Calculated properties

(0001) twin-boundary diffusion of interstitial Cu in WC-type TaN was studied in PBEsol (remark: not checked against measurements), where its ΔE_seg (reference: same defect in bulk TaN, negative = segregation favored) equals -0.05 eV.